compound	system	theory	remark	energy relative to 0.75 perovskite CaTiO3 + 0.25 perovskite NaNbO3 [meV per formula unit]
perovskite CaTiO3 with 2 Na for Ca and 2 Nb for Ti in 8 formula units	one quasi-random cell, stress-free	r²SCAN+rVV10	not checked against measurements; the perovskite cell's tilts and polarity may come from its cation order	33.3